Simulation summary

When a C atom (in C2H6In; bonded to 3 H and In; one of 2 alike) of the adsorbed product of the step InMe3 → InMe2* + Me* on Ru(0001), with a quarter layer of O in hcp hollows (2×2) (coverage 0.99 per nm²) is calculated with r2SCAN ΔSCF on r2SCAN+rVV10 geometries (remark: not checked against measurements; the product may have lower forms), the ΔBE(C 1s) vs. C bonded to 3 H and In in InMe3(g) (adsorbate-free surface work function added) is 0.23 eV, the initial-state part of the C 1s shift (relative to C bonded to 3 H and In in gaseous InMe3, after adding the adsorbate-free surface's work function) is 1.94 eV and the final-state (screening) part of the C 1s shift (relative to C bonded to 3 H and In in gaseous InMe3, after adding the adsorbate-free surface's work function) is -1.71 eV. We ran HSE06 ΔSCF on r2SCAN+rVV10 geometries on a C atom (in C4F4; bonded to 2 C, and to Hf of the surface) of reacted hexafluorobutadiene (split into C4F4 (on Hf and O) and 2 × F (on Hf)) on HfO$_{2}$(001) (monoclinic, clean surface) (at a coverage of 0.95/nm²) (remark: not checked against measurements; the surface is metastable, as it has a lower form; other products may be lower; less sure, as electrons probably drifted into a level that the hole pulls down) and found that its ΔE$_{B}$(C 1s) relative to C(2 C, F) in gaseous C$_{4}$F$_{6}$ is -4.05 eV.